{"formula": "amorphous In-Ga oxide (In:Ga = 1:2)", "case": "O atom (neighbours Ga at 1.89 Å (which has 5 O), Ga at 1.91 Å (5 O), In at 2.11 Å (5 O)), defect-free, quenched sample 5", "xc": "DFT-r2SCAN", "remark": "not checked against measurements; a learned potential made the glass", "O 1s binding energy shift without final-state effects, relative to the O average in the defect-free film [eV]": -0.18}
{"formula": "amorphous In-Zn mixed oxide with a molar In-to-Zn ratio of 1:5", "case": "O atom (bonded to 1 In and 3 Zn; 3.52 Å from the defect) at an O vacancy holding one H (charge -1; as H on metal; the missing O was bonded to 1 In and 3 Zn; nearest metals Zn at 1.9 Å, Zn at 2.0 Å, Zn at 2.1 Å, In at 2.6 Å and Zn at 3.1 Å)", "xc": "DFT-r2SCAN", "remark": "not checked against measurements; a learned potential made the glass; metals trap two of the electrons, and in HSE06 such forms are almost never as stable as charge +1; without the cell's charged background, about 0.2 eV higher per unit of positive charge; with the core hole its sign may differ", "O 1s binding energy shift without final-state effects, relative to the O average in the defect-free film [eV]": 0.47, "defect-induced initial-state shift in the O 1s binding energy of the same atom [eV]": 0.04}
{"formula": "amorphous In-Ga mixed oxide with a molar In-to-Ga ratio of 1:1", "case": "O atom (bonded to 1 In and 2 Ga; 3.83 Å from the defect) at an O vacancy (charge +2; the missing O was bonded to 1 In and 3 Ga; nearest metals Ga at 2.2 Å, Ga at 2.3 Å, Ga at 2.3 Å, In at 2.7 Å and Ga at 3.0 Å)", "xc": "DFT-r2SCAN", "remark": "not checked against measurements; a learned potential made the glass; without the cell's charged background, about 0.2 eV higher per unit of positive charge; with the core hole its sign may differ", "O 1s binding energy shift without final-state effects, relative to the O average in the defect-free film [eV]": -0.07, "defect-induced initial-state shift in the O 1s binding energy of the same atom [eV]": 0.19}
{"formula": "amorphous Ga-Zn mixed oxide with a molar Ga-to-Zn ratio of 1:2", "case": "O atom (bonded to 1 Ga and 3 Zn; 3.49 Å from the defect) at an O vacancy (charge +2; the missing O was bonded to 2 Ga and 1 Zn; nearest metals Zn at 2.8 Å, Ga at 2.9 Å, Ga at 3.0 Å, Zn at 3.0 Å and Ga at 3.3 Å)", "xc": "DFT-r2SCAN", "remark": "not checked against measurements; a learned potential made the glass; includes a lasting rearrangement of the glass; without the cell's charged background, about 0.2 eV higher per unit of positive charge; with the core hole its sign may differ", "O 1s binding energy shift without final-state effects, relative to the O average in the defect-free film [eV]": 0.23, "defect-induced initial-state shift in the O 1s binding energy of the same atom [eV]": 0.26}